When MoO3 (Pnma) is measured, the density is 4.7 g/cm³ (given as relative density). When MoO3 (orthorhombic, Pnma) is measured, the cohesive energy is 2136 kJ/mol (atomization energy at 0 K). Calculations on MoO3 [Cm] with r²SCAN+rVV10 yield a ρ of 4.30 g cm⁻³, an E$_{hull}$ (compound itself excluded from the hull) of 66 meV per atom, a cohesive energy E$_c$ of 5.67 eV per atom and a density of states at the Fermi energy of 0.04 per eV per atom.
With r²SCAN, we obtain for BaRhSnF [P4/nmm] a ρ of 6.74 g cm⁻³, an E$_{hull}$ (compound itself excluded from the hull) of 19 meV per atom, a cohesive energy E$_c$ of 4.87 eV per atom and a density of states at the Fermi energy of 0.15 per eV per atom.